[rSCAN] TiZrSr2O6 in P4/mmm (remark: doubtful: it includes the strain energy of another functional's geometry): ΔE_f = -3.5 eV atom⁻¹
[optB88-vdW] alpha-Rh2O3: calculated E_g (direct) = 0.862 eV [experiment: Rh2O3 (III, Pbca): band gap = 1.2 eV]
[DFT (r2SCAN)] MgAgAs-type SnAuSc, (110) face, 16.1 Å film: work function = 4.1 eV
[DFT (PBE)] WNbSi4 in C2/m: length of lattice vector a = 8.667 angstrom, lattice constant b = 3.256 angstrom, unit-cell edge length c = 6.517 angstrom
[PBEsol+D3] wurtzite AlN, (10-10) face, 16.2 Å film: VBM depth below vacuum = 5.7 eV [experiment: AlN (P63mc): ionisation energy = 9.5 eV (air-exposed epitaxial film, unchanged after sputter and anneal, synchrotron ARUPS)]
[DFT (r2SCAN)] Sc2Ti2O7 in C2/m, Mg substituting for Sc, 25% Mg: length of lattice vector a = 6.358 angstrom, lattice constant b = 8.876 angstrom, unit-cell edge length c = 5.177 angstrom, average distance from the impurity site to the 6 nearest atoms = 2.139 angstrom, per-atom volume change ΔV/V_0 = -0.706 %
[B3LYP] WMoS4 in P-6m2, Sb_Mo defect, 1 in 4 (remark: doubtful): net μ_spin per cell = 0.500 μ_B, maximum local spin moment = 0.115 μ_B
[r2SCAN+D3(BJ)-ATM] In3Sc4N7 in C2/m, Sn_In defect (site 1 of 2), 1 in 6: substitutional energy = 1.1 eV
[DFT (r2SCAN)] TiZrGe2Si2 in F222: length of lattice vector a = 5.049 angstrom, lattice constant b = 8.673 angstrom, unit-cell edge length c = 8.873 angstrom, calculated density = 5.821 g cm⁻³, average nearest-neighbor distance ⟨d_NN⟩ = 2.637 angstrom, average distance d_avg from Zr to the 10 nearest atoms = 2.813 angstrom
[DFT (PBE)] Nb2Ta3TiN6 in Pm, V_Nb^× defect (site 1 of 2), 24-atom cell, from the pure elements (remark: doubtful: it includes the strain energy of another functional's geometry): E_form = 2.2 eV
[PBEsol+D3(BJ)] AlLaO3 in Imma, Ce_La defect, 25% Ce: net μ_spin per cell = 1 μ_B, maximum local spin moment = 0.918 μ_B
[DFT (PBE)] NiLaBN in P4/nmm, Fe_Ni defect, 1 in 8: density of states within about 0.4 eV of the Fermi energy = 0.389 states/eV per atom
[DFT (PBE)] GeBi2S2Te2, P_S defect (6-fold site) in a sheet, 1 in 8 (remark: doubtful): work function = 5.5 eV
[DFT (PBE)] Li4Cl3Br in R-3m, V_Li^× defect (next to 6 Cl), 32-atom cell (remark: doubtful: the moment doesn't fit the electron count, so bands are partly filled on this k-mesh): net μ_spin per cell = 0.562 μ_B, maximum local spin moment = 0.096 μ_B
[DFT (PBE)] SnGe in R-3m, (0001) surface, 7.2 Å film, hydrogen-capped: electron affinity χ = 4.6 eV
[DFT (r2SCAN)] alpha-CrSr2O4 in I4/mmm, (001) face, 18.8 Å film: work function = 3.0 eV
[DFT (PBEsol)] Mn3Cd2Te5 in R3m, (11-20) face, 9.0 Å film (remark: not the ground state): magnetization M = 1.5 μB/atom
[r2SCAN+rVV10] HfSSe in P3m1 (remark: doubtful: it includes the strain energy of another functional's geometry): ΔE_f = -1.7 eV atom⁻¹
[DFT (PBE)] TaSe2, Sb_Ta defect in a sheet, 14.3% Sb: density of states within about 0.4 eV of the Fermi energy = 0.448 states/eV per atom
[DFT (LDA)] AlGaN2 in Pmn21, (100) face, 4.8 Å film (remark: doubtful: it includes the strain energy of another functional's geometry): surface energy per unit area = 2.3 J/m^2
[DFT (PBEsol)] MoWB4 in R3m, (11-20) face, 7.5 Å film: work function = 4.9 eV
[PBE+D3] wurtzite AlP, (11-20) face, 11.6 Å film: VBM depth below vacuum = 5.7 eV
[DFT (PBE)] ZnO, (110) slab, about 10 Å thick, with Cd for the outermost Zn: electron affinity χ = 4.9 eV
[PET-MAD-S 1.6+D3(BJ) (machine-learned potential)] 3R-WS2 in R3m: ΔE_f = -1.0 eV atom⁻¹ [experiment: WS2 (C7, P63/mmc): formation enthalpy = -259.4 kJ/mol (298.15 K)]
[MACE-MPA-0 (machine-learned potential)] Cu4Pt in R-3m: V/N = 13 Å³/atom
[DFT (PBE)] SrCaPt3O8 in R3m: ΔE_f = -1.4 eV atom⁻¹
[DFT (PBEsol)] PtGe2 in Pnnm: density of states within about 0.2 eV of the Fermi energy = 0.365 states/eV per atom
[DFT (PBE)] B2 AlNi, Cr_Al defect, 1 in 16: substitutional energy = 1.6 eV
[DFT (PBEsol)] PbCdMg10 in P-62m, (10-10) face, 4.8 Å film: surface energy per unit area = 0.8 J/m^2
[PET-OMat-S (machine-learned potential)] SiO2 in C2, V_O^× defect (site 3 of 5), 24-atom cell, Si-rich: E_form = 1.3 eV
[r2SCAN+rVV10] Al3GaInN5 in R3m, Pb_In defect, 1 in 4: net μ_spin per cell = 0.969 μ_B, maximum local spin moment = 0.276 μ_B
[hybrid DFT (HSE06)] GeBi2Te4 in R-3m, atomically thin sheet, 2 layers: VBM depth below vacuum = 5.2 eV